| Compound | Symmetry | Functional | Result |
|---|---|---|---|
| Ag3CrCl2F6 | No. 12 | r2SCAN+U | mean Bader atomic volume of silver 17.4 Å^3; mean Bader atomic volume of chromium 6.8 Å^3; mean Bader atomic volume of chlorine 24.2 Å^3; mean Bader atomic volume of fluorine 13.7 Å^3 |
| Ca2BiO4 | Fd-3m | r²SCAN | mean Bader atomic volume of calcium 11.5 Å^3; mean Bader atomic volume of bismuth 20.2 Å^3; mean Bader atomic volume of oxygen 16.4 Å^3 |
| C12H12F4I2N2 | No. 2 | r2SCAN+rVV10 | mean Bader atomic volume of carbon 8.6 Å^3; mean Bader atomic volume of hydrogen 6.5 Å^3; mean Bader atomic volume of nitrogen 9.3 Å^3; mean Bader atomic volume of iodine 44.0 Å^3; mean Bader atomic volume of fluorine 15.3 Å^3 |
| ordered Mg0.2Zn0.8Cu3 | No. 123 | r²SCAN | mean Bader atomic volume of magnesium 5.1 Å^3; mean Bader atomic volume of copper 12.7 Å^3; mean Bader atomic volume of zinc 11.7 Å^3 |
| PdPtS2 | Pmna | r²SCAN | mean Bader atomic volume of palladium 18.3 Å^3; mean Bader atomic volume of platinum 21.1 Å^3; mean Bader atomic volume of sulfur 17.9 Å^3 |
| C12H16O6 | No. 2 | r2SCAN+rVV10 | mean Bader atomic volume of carbon 7.2 Å^3; mean Bader atomic volume of hydrogen 6.4 Å^3; mean Bader atomic volume of oxygen 16.1 Å^3 |
| Mg2PtSi | No. 194 | r²SCAN | mean Bader atomic volume of magnesium 6.1 Å^3; mean Bader atomic volume of platinum 35.7 Å^3; mean Bader atomic volume of silicon 19.5 Å^3 |
| SrRhPdGa2 | I-4m2 | r²SCAN | mean Bader atomic volume of strontium 18.5 Å^3; mean Bader atomic volume of rhodium 21.7 Å^3; mean Bader atomic volume of palladium 21.2 Å^3; mean Bader atomic volume of gallium 18.2 Å^3 |
| CeRhIn | No. 189 | r²SCAN | mean Bader atomic volume of cerium 21.0 Å^3; mean Bader atomic volume of rhodium 24.0 Å^3; mean Bader atomic volume of indium 21.9 Å^3 |
| Ag6Sn5 | No. 15 | r²SCAN | mean Bader atomic volume of silver 19.7 Å^3; mean Bader atomic volume of tin 25.6 Å^3 |
| Sr3NiAs2 | Pnma | r2SCAN+rVV10 | mean Bader atomic volume of strontium 20.9 Å^3; mean Bader atomic volume of nickel 20.3 Å^3; mean Bader atomic volume of arsenic 37.6 Å^3 |
| Sc2Co5ZnB2 | No. 127 | r²SCAN | mean Bader atomic volume of scandium 9.5 Å^3; mean Bader atomic volume of cobalt 12.5 Å^3; mean Bader atomic volume of zinc 12.9 Å^3; mean Bader atomic volume of boron 8.3 Å^3 |
| La5N4F | No. 71 | r²SCAN | mean Bader atomic volume of lanthanum 20.9 Å^3; mean Bader atomic volume of nitrogen 16.6 Å^3; mean Bader atomic volume of fluorine 13.1 Å^3 |
| MoFe5Pt6 | No. 71 | r²SCAN | mean Bader atomic volume of molybdenum 12.7 Å^3; mean Bader atomic volume of iron 10.3 Å^3; mean Bader atomic volume of platinum 17.6 Å^3 |
| KThF5 | No. 15 | r²SCAN | mean Bader atomic volume of potassium 19.6 Å^3; mean Bader atomic volume of thorium 16.7 Å^3; mean Bader atomic volume of fluorine 15.7 Å^3 |
| La8Ru2Ir3 | No. 12 | r²SCAN | mean Bader atomic volume of lanthanum 29.2 Å^3; mean Bader atomic volume of ruthenium 34.0 Å^3; mean Bader atomic volume of iridium 33.1 Å^3 |
| Ba2RhP | No. 38 | r2SCAN+rVV10 | mean Bader atomic volume of barium 28.6 Å^3; mean Bader atomic volume of rhodium 28.1 Å^3; mean Bader atomic volume of phosphorus 27.9 Å^3 |
| Ba3AsAt2 | C2/m | r2SCAN+rVV10 | mean Bader atomic volume of barium 31.4 Å^3; mean Bader atomic volume of arsenic 48.6 Å^3; mean Bader atomic volume of astatine 57.2 Å^3 |
| CsLaHgS3 | Cmcm | r2SCAN+rVV10 | mean Bader atomic volume of cesium 37.8 Å^3; mean Bader atomic volume of lanthanum 20.9 Å^3; mean Bader atomic volume of mercury 23.4 Å^3; mean Bader atomic volume of sulfur 33.1 Å^3 |
| EuAuAl6 | No. 123 | r²SCAN | mean Bader atomic volume of europium 21.0 Å^3; mean Bader atomic volume of gold 37.7 Å^3; mean Bader atomic volume of aluminum 16.2 Å^3 |
| RbCoOsP2 | No. 119 | r²SCAN | mean Bader atomic volume of rubidium 25.6 Å^3; mean Bader atomic volume of cobalt 12.0 Å^3; mean Bader atomic volume of osmium 19.2 Å^3; mean Bader atomic volume of phosphorus 22.1 Å^3 |
| CoRh9Pt2 | P4/mmm | r²SCAN | mean Bader atomic volume of cobalt 10.1 Å^3; mean Bader atomic volume of rhodium 13.8 Å^3; mean Bader atomic volume of platinum 15.7 Å^3 |
| V4CNS2 | No. 164 | r²SCAN | mean Bader atomic volume of vanadium 8.6 Å^3; mean Bader atomic volume of carbon 11.2 Å^3; mean Bader atomic volume of nitrogen 10.7 Å^3; mean Bader atomic volume of sulfur 18.0 Å^3 |
| TiTaB | No. 63 | r²SCAN | mean Bader atomic volume of titanium 13.1 Å^3; mean Bader atomic volume of tantalum 17.0 Å^3; mean Bader atomic volume of boron 9.8 Å^3 |
| Ba2AlSnS5 | Cmc21 | r2SCAN+rVV10 | mean Bader atomic volume of barium 25.7 Å^3; mean Bader atomic volume of aluminum 5.5 Å^3; mean Bader atomic volume of tin 18.7 Å^3; mean Bader atomic volume of sulfur 31.2 Å^3 |
| HfCuGe2 | No. 129 | r²SCAN | mean Bader atomic volume of hafnium 14.0 Å^3; mean Bader atomic volume of copper 12.7 Å^3; mean Bader atomic volume of germanium 18.9 Å^3 |
| Ba4NiRe2O12 | No. 166 | r2SCAN+U | mean Bader atomic volume of barium 21.3 Å^3; mean Bader atomic volume of nickel 8.9 Å^3; mean Bader atomic volume of rhenium 8.5 Å^3; mean Bader atomic volume of oxygen 12.4 Å^3 |
| SrLaAgSi3 | No. 69 | r²SCAN | mean Bader atomic volume of strontium 19.1 Å^3; mean Bader atomic volume of lanthanum 23.5 Å^3; mean Bader atomic volume of silver 25.1 Å^3; mean Bader atomic volume of silicon 23.7 Å^3 |
| Ca4Au3Sn | No. 25 | r²SCAN | mean Bader atomic volume of calcium 15.0 Å^3; mean Bader atomic volume of gold 36.6 Å^3; mean Bader atomic volume of tin 40.1 Å^3 |
| Y8RuGa2 | C2/m | r²SCAN | mean Bader atomic volume of yttrium 21.5 Å^3; mean Bader atomic volume of ruthenium 43.3 Å^3; mean Bader atomic volume of gallium 38.4 Å^3 |
| ScMn6As4 | No. 187 | r²SCAN | mean Bader atomic volume of scandium 11.8 Å^3; mean Bader atomic volume of manganese 12.7 Å^3; mean Bader atomic volume of arsenic 22.6 Å^3 |
| AuSeO3 | No. 2 | r2SCAN+rVV10 | mean Bader atomic volume of gold 22.4 Å^3; mean Bader atomic volume of selenium 14.3 Å^3; mean Bader atomic volume of oxygen 13.1 Å^3 |